With LDA, we obtain for a neutral N-site vacancy (VN) (site 2 of 4) in InGa₃N₄ (indium gallium nitride) [P3m1, trigonal] (relative to the pure elements, supercell of 32 atoms) (remark: doubtful: it includes the strain energy of another functional's geometry) a ΔE_f of 3.90 eV.

Calculations on Pt at the Ir position (PtIr) in A15 Ti₃Ir (1/8 substitution) with PBE yield an energy of substitution of -0.33 eV.

Calculations on a (110) film of Ga2Cu (about 10 Å thick, with Pt for the outermost Ga) with PBEsol yield a work function φ of 5.09 eV.

Calculations on Sb at the W position (SbW) in NbWSe₄ (niobium tungsten selenide) [P-6m2, hexagonal] (1/4 substitution) with PBEsol yield a D(E) averaged from about 0.4 eV below to about 0.4 eV above E_F of 0.506 states/eV per atom.

With r2SCAN, we obtain for a neutral Te-on-Hg antisite in CdHgSeTe [Pmm2] (32-atom cell, from the pure elements) a ΔE_f of 1.83 eV.

Calculations on TaNb2MoAl12 [Pmmm] with MACE-MPA-0 (machine-learned potential) yield a K_0 of 158 GPa.

With LDA, we obtain for Ag at the Rh position (AgRh) in Ti₂Rh intermetallic [I4/mcm, tetragonal] (doped with 25% silver) a D(E) averaged from about 0.4 eV below to about 0.4 eV above E_F of 1.589 states/eV per atom.

With r2SCAN, we obtain for the (001) surface of rock-salt CaSe [Fm-3m] (11.8 Å film) (remark: doubtful: it includes the strain energy of another functional's geometry) a surface energy per unit area of 0.43 J m-2.